Computed values

compound & system & theory & remark & result \\
\hline
interstitial H near the interface of amorphous Al2O3 on amorphous InGaZnO4 & 1.7 Å into the amorphous InGaZnO4 from interface 1, bonded to 1 O at charge +1, bonded to 2 In at charge -1 & HISS & one site in one model; one charge is only metastable; the glass itself may hold the carrier; its depth differs with its charge; the same calculation in HSE06 missed its lab check & ε(+1/-1) − E_VBM, a-InGaZnO4 3.73 eV \\
V_O + 2 H near the amorphous SiO2/amorphous InGaZnO4 interface, model 2 & depth in a-InGaZnO4 = 2.3 Å, relative to interface 1 & r2SCAN meta-GGA & one site in one model; one charge is only metastable; the glass itself may hold the carrier; the passivant doesn't stay bonded at the defect; the defect moves or rebonds away from this site; an unsure charge correction; its depth differs with its charge; the same calculation in HSE06 missed its lab check & ε(+4/+2) − E_VBM, a-InGaZnO4 2.44 eV; ε(+4/0) − E_VBM, a-InGaZnO4 2.16 eV \\
complex of one oxygen vacancy and 2 fluorine atoms near the a-HfO2/a-InGaZnO4 interface & depth in a-HfO2 = 0.0 Å, relative to interface 1 & TASK & one site in one model; a metastable level in HSE06; includes a wider rearrangement of the stack; the same calculation in HSE06 missed its lab check & ε(+2/+1) − E_VBM, a-InGaZnO4 1.11 eV; ε(+1/0) − E_VBM, a-InGaZnO4 0.84 eV \\